compound  space group  functional  remark  result
CaCuZnAl  R3m  GGA-PBEsol  -  elastic Debye temperature 355.5 K
VRuFe4  F-43m  MACE-MPA-0 (machine-learned potential)  -  energy of formation -0.03 eV per atom
Sr2HgGe  I4/mmm  MACE-MPA-0 (machine-learned potential)  -  volume 30.4 Å³ per atom
MnVCo6Ga4  C2/m  LDA  doubtful: it includes the strain energy of another functional's geometry  energy of formation -0.28 eV per atom
double perovskite Cs2InBiCl6  -  B1WC  -  computed band gap 1.63 eV
BeCu2SnTe4  I-4  r²SCAN  -  computed smallest direct gap 0.466 eV
PtNi5  Cmmm  GGA-PBEsol  -  net moment 0.59 μB per atom
AuAsO4  C2/c  GGA-PBEsol  doubtful: it relaxed to a cell whose proportions differ from the given one's by over 8%  volume 15.7 Å³ per atom
TaIr  P4/mmm  GGA-PBEsol  -  elastic constant C13 220.4 GPa; elastic constant C33 501.4 GPa; elastic constant C44 150.8 GPa; Drude plasma energy (mean over directions) 7.668 eV; Drude plasma energy (in the basal plane) 7.694 eV; Drude plasma energy (along c) 7.617 eV
ordered Cs0.5Rb0.5AgS  P4mm  PBEsol+D4  -  hole mass (harmonic mean over directions) 0.775 m_e; shear modulus (Hill average) 14.83 GPa; Young's modulus (Hill average) 38.26 GPa; elastic constant C11 59.89 GPa; elastic constant C12 14.19 GPa
Ta8Au  I4/mmm  r²SCAN  -  lowest optical phonon at the zone centre (negative if imaginary) 83.60 cm⁻¹
MgYCu2  Fm-3m  GGA-PBEsol  without LO-TO splitting  top optical phonon 239 cm⁻¹